With r2SCAN+U, we obtain for a random solid solution of Ta2V0.75Co0.25O6 (#136) a formation energy of -2.98 eV/atom.
With r2SCAN+rVV10, we obtain for GaSiAsSe (#156) an exfoliation energy of 15.3 meV/Å², an exfoliation energy of 46 meV/atom, an exfoliation energy from a better stacking of 16.2 meV/Å² and a layer step in vacuum level of 0.23 eV.